Computed values

crystal & space group & theory & Ca-projected ⟨ω$_{ph}$⟩ [cm^-1] & N-projected ⟨ω$_{ph}$⟩ [cm^-1] \\
\hline
Ca(N$_{3}$)$_{2}$ (calcium azide) & Fddd & DFT-r2SCAN & 188 & 651 \\